1. LaYTe6 [Amm2], +0.5% biaxial strain in the (001) plane: DFT-LDA DOS near EF (about ±0.2 eV) 0.288 states/eV per atom, elastic strain energy 0.844 meV atom⁻¹, average of the two in-plane principal stresses (tension taken as positive) 0.752 GPa
2. CGe₂Pb [#160], (112̄0) plane strained biaxially by +0.8%: DFT-LDA calculated bandgap 0.00 eV
3. S₅SeSn₃ [#156], -2.25% (0001) biaxial strain, out-of-plane dimension fixed: DFT-LDA harmonic mean of the directional hole effective masses 0.525 m0, elastic strain energy 12.70 meV atom⁻¹, average of the two in-plane principal stresses (tension taken as positive) -4.337 GPa
4. Ga6Se5S [Cm]: r2SCAN+D4 (remark: doubtful: it includes the strain energy of another functional's geometry) formation energy per atom -0.70 eV per atom
5. ordered Ge₁.₅Si₁.₅N₄ [#146]: BLYP calculated bandgap 3.16 eV
6. Ba2HfZrO6 [P4/mmm], at 1.5 GPa: DFT (PBEsol) a-axis lattice constant 4.152 Å, unit-cell edge length c 8.306 Å, crystallographic density Dx 7.427 g/cm³, average nearest-neighbor distance 2.243 Å
7. Na₂O₃Ru [#12]: DFT (PBEsol) crystallographic density Dx 4.850 g/cm³, average nearest-neighbor distance 2.103 Å, a-axis lattice constant 5.408 Å, b lattice parameter 9.362 Å, unit-cell edge length c 5.589 Å, β (conventional cell) 109.3 degrees
8. O₄SnZr [#65]: HSE06 hybrid DFT calculated bandgap 3.87 eV
9. ordered Ga₀.₅Al₀.₅N [#123], +1.6% (001) biaxial strain, out-of-plane dimension fixed: WC calculated bandgap 0.74 eV
10. AgNS3 [R3c]: DFT (PBE) (remark: doubtful) DOS near EF (about ±0.2 eV) 0.391 states/eV per atom
11. B19 WIr [Pmma], +2.25% shear strain between [001] and [010]: LDA (VWN) calculated bandgap 0.00 eV
12. Cu₄PtSc [#216], in the LuPtCu₄ lattice: DFT-LDA DOS near EF (about ±0.2 eV) 0.685 states/eV per atom
13. ordered Y₃In₀.₅Al₀.₅N₄ [#12], +1.5% axial strain along [100] at fixed cross-section: DFT (PBEsol) lowest q = 0 optical phonon frequency ν_opt (minus sign if imaginary) -61.94 cm⁻¹
14. CuPt-ordered InAs₀.₅Sb₀.₅: PET-OMat-S (machine-learned potential) formation energy per atom -0.15 eV per atom
15. AlInO₃ [#161], (0001) plane strained biaxially by -1%: DFT (PBE) strain perpendicular to the (0001) plane 0.690 %
16. ordered CdS₀.₁Se₀.₈Te₀.₁ [#8]: DFT (PBEsol) calculated bandgap 0.29 eV